1. reaction Ti(N(CH3)2)3(Cp)* + H* → Ti(N(CH3)2)2(Cp)* + HN(CH3)2* on Si-terminated C54-TiSi2(111) precovered with 13.2 H per nm², 1.82 nm² cell: rev-vdW-DF2 (remark: this method missed its lab check on clean surfaces' barriers; the surface itself rearranges; the layer rearranges into a lower form than its reference; the layer has a lower arrangement that the search missed; the barrier may be too high, as the path starts above the reactants' lowest state; the layer rearranges into a higher form than its reference, and a lower one may exist; the search may have missed a lower arrangement of the layer; may include a further rebuilding of the surface; the barrier may be too low, as DFT didn't follow the whole path; a lower path may have been missed; DFT didn't follow the whole path) transition-state energy relative to the separately adsorbed reactants 3.09 eV
2. an extra Mg atom in amorphous ZrSiO4, charge +2, mean over cells: PBEsol on r²SCAN geometries (remark: not checked against measurements; a learned potential made the glass) effective migration barrier over 10 Å, measured from the lowest site 1.85 eV
3. the product complex of the gas-phase ligand exchange Sb(N(CH3)2)3 + Zn(C2H5)2 → Sb(N(CH3)2)2(C2H5) + Zn(N(CH3)2)(C2H5), singlet: ωB97M-V//ωB97X-D3(BJ) (remark: not checked against measurements) relative enthalpy at 298 K (vs. separated reactants) -87.6 kJ/mol
4. EtOH adsorbed on bare Ru(10-10), coverage 1.09 per nm², intact: r²SCAN+rVV10 surface preparation energy (distortion to the adsorption geometry) 0.02 eV, E_def(adsorbate) 0.08 eV, interaction energy (E_int) of the distorted fragments, adsorbate and surface -1.34 eV, adsorption energy contribution from nonlocal vdW correlation -0.35 eV
5. planar-constrained hexagonal h-AlN with 16.7% of the cations replaced by Zn and 16.7% by Si, clamped to the wurtzite phase's (0001) plane at -3% biaxial strain, one quasi-random Al32Zn8Si8N48 cell: DFT (r2SCAN) (remark: not checked against measurements) a 3.009 Å, lattice parameter c 5.220 Å
6. CH4* → CH3* + H* on Al/Ir-terminated IrAl(110) with 7.8 CH3/nm² preadsorbed, 1.02 nm² cell: RPBE//rev-vdW-DF2 (remark: the barrier may be too high, as the path starts above the reactants' lowest state) E_TS − E_IS, with the adsorbed reactant as initial state 2.66 eV, reverse barrier referenced to the products adsorbed separately 0.58 eV, saddle-point energy with respect to the gaseous reactant 2.70 eV, transition-state destabilisation relative to the clean surface, both energies referenced to the gas (positive = less stable) 1.72 eV
7. gaseous IrBr3, name: iridium tribromide: binary-encounter-Bethe (BEB) theory on G0W0 levels//ωB97X-D3(BJ) (remark: not checked against measurements) maximum total electron-impact ionization cross section 19.1 Å², electron energy at the ionization cross section maximum 64 eV
8. alpha-quartz SiO2 in P3_221, #154, Ga_Si-Sn_Si complex, charge 0, spin 1/2, about C1 symmetry, nucleus: Si with 4 O at 1.60 to 1.62 Å, 4.68 Å from the atom with the most spin: DD-PBE0 on HSE06 geometries net unpaired spin inside the atomic Voronoi polyhedron 0.000 electrons